SrCa2YS4 (strontium calcium yttrium sulfide) (space group P2/m, monoclinic), (100)-oriented surface, terminated by a half layer of Ca over 2 S; r2SCAN; surface energy σ: 1.11 J/m²
BBa3PS7 (space group Pnma, orthorhombic), (001)-oriented surface, terminated by 2 S over P; r²SCAN+rVV10; surface energy σ: 0.50 J/m²
Heusler GaRu2V, (100)-oriented surface, terminated by a half layer of Ru over VGa; r2SCAN; surface energy σ: 3.09 J/m²
Ba2VSe4 (barium vanadium selenide) (space group P21/m, monoclinic), (001)-oriented surface, terminated by Ba over Se; r²SCAN+rVV10; surface energy σ: 0.49 J/m²
intermetallic La2NiGa10 (space group I4/mmm, tetragonal), (101)-oriented surface, terminated by Ga over Ga, Ga, Ga and La; r2SCAN; surface energy σ: 0.97 J/m²
Y2Ti2O7 (yttrium titanium oxide) (space group C2/m, monoclinic), (110)-oriented surface, terminated by O over O and Y; r2SCAN; surface energy σ: 1.14 J/m²
CuO5Se2 (space group C2/c, monoclinic), (310)-oriented surface, terminated by Se (out of SeO2) over 3 O, 2 O (out of SeO2) and Cu2Se2; r²SCAN+rVV10; surface energy σ: 0.35 J/m²
intermetallic Y3IrGa3 (space group C2/m, monoclinic), (001)-oriented surface, terminated by Ga over Ir; r2SCAN; surface energy σ: 1.30 J/m²
BaPt5 (space group P6/mmm), (10-10) surface, ending in half a plane of BaPt over Pt; r2SCAN; surface energy σ: 1.48 J/m²
PtAlSi (platinum aluminum silicide) (space group F-43m, cubic), (110)-oriented surface, terminated by PtAlSi over PtAlSi; r2SCAN; surface energy σ: 1.53 J/m²
intermetallic CoPd2Pt2 (space group I4/mmm, tetragonal), (103)-oriented surface, terminated by Pd over Pt; r2SCAN; surface energy σ: 1.82 J/m²
AsBi2Te (space group R-3m, rhombohedral), (10-14)-oriented surface, terminated by Bi over AsTe; r²SCAN+rVV10; surface energy σ: 0.40 J/m²
Ca3Ga2As4 (calcium gallium arsenide) (space group Pnnm, orthorhombic), (100)-oriented surface, terminated by a half layer of Ca over Ga; r2SCAN; surface energy σ: 0.61 J/m²
α-N5P3 (space group C2/c, monoclinic), (20-1)-oriented surface, terminated by a half layer of P over P and N; r2SCAN; surface energy σ: 1.72 J/m²
Gd3MnAlS7 (space group P63), (10-10) surface, ending in half a plane of Mn over 2 S; r2SCAN; surface energy σ: 0.71 J/m²
Ti3TaC4 (titanium tantalum carbide) (space group Cmmm, orthorhombic), (110)-oriented surface, terminated by a half layer of Ti over 2 C; r2SCAN; surface energy σ: 4.09 J/m²